DFT results

We ran RPBE on r2SCAN geometries on Cu interstitial migration in Ta [P4₂/mnm] (remark: the same calculation in r2SCAN missed its lab check) and found that its highest saddle-point energy relative to the substitutional solute is 3.01 eV.

When Ru migration by the interstitial mechanism in Zr [P63/mmc] is calculated with RPBE on r2SCAN geometries (remark: the same calculation in r2SCAN missed its lab check), the highest saddle-point energy relative to the substitutional solute is 0.98 eV.

We ran RPBE on r2SCAN geometries on Co interstitial migration in Hf [P6₃/mmc] (remark: the same calculation in r2SCAN missed its lab check; a lower path may be missing) and found that its highest saddle-point energy relative to the substitutional solute is 0.63 eV.

We ran r²SCAN on Cu interstitial migration in W [Pm3̄n] (remark: this method missed its lab check) and found that its highest saddle-point energy relative to the substitutional solute is 5.32 eV.